Relaxed structures from a DFT study of Ge on Ga's site next to interstitial F in GaN (P63mc)

They can include metastable forms, forms that only their symmetry keeps from distorting, and reference structures, such as a clean host or a free molecule. Many lattices were held, and may come from another functional. Learned potentials proposed many of the starting structures, and made any amorphous part.

A supercell with the defect (1 F, 77 Ga, 1 Ge and 78 N atoms, charge +1, net moment 1 μB), relaxed in HSE06:
157
Lattice="11.1438 -2.7574 5.1846 -1.592 -8.2721 10.3692 6.3679 -5.5148 -10.3692" pbc="T T T"
N 7.967 -6.438 -8.42
Ga 6.37 -7.35 -7.788
N 9.549 -7.356 -5.825
N 12.737 -7.35 -5.83
N 6.365 -7.35 -5.832
N 4.765 -4.601 -5.807
Ga 6.388 -9.181 -5.237
Ga 4.771 -6.436 -5.189
Ga 7.96 -6.439 -5.179
Ga 11.137 -6.434 -5.185
N 6.344 -9.215 -3.239
N 9.534 -9.197 -3.232
N 12.719 -9.186 -3.246
N 15.92 -9.193 -3.245
N 7.946 -6.451 -3.225
N 4.776 -6.436 -3.235
N 11.134 -6.437 -3.231
N 3.179 -3.683 -3.223
N 6.361 -3.681 -3.225
Ga 7.952 -10.122 -2.586
Ga 11.134 -10.11 -2.596
Ga 14.316 -10.095 -2.628
Ga 6.352 -7.36 -2.588
Ga 9.545 -7.359 -2.591
Ga 12.727 -7.353 -2.598
Ga 15.903 -7.368 -2.565
Ga 4.772 -4.599 -2.592
Ga 7.947 -4.605 -2.594
N 6.346 -12.859 -0.651
N 14.321 -10.071 -0.69
N 3.187 -7.375 -0.655
N 7.981 -10.107 -0.636
N 11.151 -10.115 -0.642
N 9.552 -7.353 -0.636
N 6.382 -7.337 -0.636
N 12.727 -7.345 -0.643
N 4.773 -4.604 -0.637
N 7.959 -4.588 -0.632
N 11.131 -4.59 -0.627
N 3.183 -1.838 -0.639
Ga 14.266 -11.904 -0.125
N 4.855 -10.059 -0.057
Ga 11.131 -11.952 -0.002
Ga 7.95 -11.945 0.006
Ga 9.575 -9.191 0.003
Ga 12.732 -9.18 -0.008
Ga 4.771 -6.444 0.002
Ga 7.972 -6.418 0.001
Ga 11.14 -6.432 -0.001
Ga 14.32 -6.441 0.011
Ga 3.183 -3.679 -0.005
Ga 6.359 -3.679 -0.003
Ga 1.594 -0.923 -0.002
Ga 4.778 -11.991 0.078
Ga 6.489 -9.121 0.073
N 14.262 -11.862 1.79
N 12.724 -9.177 1.947
N 1.597 -6.432 1.94
N 3.184 -3.676 1.948
N 9.567 -14.707 1.951
N 4.766 -11.989 2.015
N 7.953 -11.952 1.958
N 11.149 -11.964 1.953
N 3.147 -9.178 2.029
N 6.402 -9.171 2.022
N 9.556 -9.194 1.957
N 4.774 -6.438 1.956
N 7.968 -6.416 1.957
N 11.13 -6.42 1.954
N 6.368 -3.675 1.953
N 9.548 -3.603 1.978
Ga 15.844 -12.891 2.113
Ga 6.373 -12.883 2.618
Ga 9.552 -12.869 2.593
Ga 12.77 -12.836 2.611
Ga 4.77 -10.112 2.59
Ga 7.978 -10.121 2.62
Ga 11.147 -10.117 2.591
Ga 14.32 -10.095 2.567
Ga 9.55 -7.356 2.596
Ga 3.178 -7.341 2.617
Ga 6.37 -7.33 2.617
Ga 12.726 -7.347 2.592
Ga 1.595 -4.598 2.577
Ga 4.769 -4.597 2.587
Ga 7.945 -4.59 2.602
Ga 11.155 -4.597 2.598
Ga 3.19 -1.842 2.589
Ga 6.366 -1.846 2.593
F 14.779 -13.53 3.508
N 14.328 -15.689 4.504
N 9.532 -12.873 4.544
N 4.769 -10.117 4.547
N 11.138 -10.11 4.547
N 9.547 -7.354 4.549
N 12.735 -7.358 4.544
N 1.595 -4.6 4.535
N 4.771 -4.594 4.539
N 7.948 -4.607 4.547
N 11.147 -4.607 4.545
N 6.361 -12.877 4.562
N 12.685 -12.84 4.579
N 1.584 -10.123 4.562
N 7.962 -10.118 4.565
N 3.181 -7.348 4.563
N 6.36 -7.348 4.561
Ga 12.722 -14.693 5.181
Ga 4.768 -11.951 5.187
Ga 7.949 -11.96 5.189
Ga 11.105 -11.945 5.196
Ga 3.18 -9.195 5.181
Ga 6.357 -9.197 5.17
Ga 9.551 -9.191 5.185
Ga 12.738 -9.197 5.171
Ga 1.591 -6.435 5.179
Ga 4.768 -6.427 5.188
Ga 7.954 -6.444 5.188
Ga 11.146 -6.446 5.183
Ga 3.184 -3.677 5.182
Ga 6.357 -3.675 5.177
Ga 9.546 -3.723 5.184
Ga 14.273 -11.927 5.27
N 12.738 -14.714 7.131
N 7.947 -11.965 7.138
N 11.124 -11.96 7.147
N 3.179 -9.193 7.139
N 6.354 -9.197 7.122
N 9.55 -9.196 7.143
N 1.574 -6.436 7.135
N 4.759 -6.43 7.136
N 7.951 -6.435 7.144
N 11.141 -6.435 7.139
Ga 7.94 -10.122 7.733
Ga 11.156 -10.121 7.748
Ga 6.344 -7.363 7.745
Ga 9.536 -12.873 7.782
Ga 12.713 -12.877 7.798
Ga 1.597 -10.12 7.776
Ga 4.769 -10.114 7.773
Ga 0.012 -7.377 7.763
Ga 3.176 -7.357 7.775
Ga 9.548 -7.354 7.761
N 4.773 -10.111 9.736
N 7.933 -10.125 9.685
N 11.169 -10.131 9.696
N 3.167 -7.351 9.73
N 6.335 -7.369 9.695
N 9.541 -7.362 9.742
Ga 9.552 -9.259 10.232
Ga 6.368 -9.194 10.339
Ga 11.145 -11.96 10.367
Ga 7.951 -11.941 10.351
Ga 3.18 -9.189 10.365
N 9.538 -9.322 12.184
N 11.147 -11.962 12.322
N 6.434 -9.219 12.335
Ge 7.984 -10.086 12.966
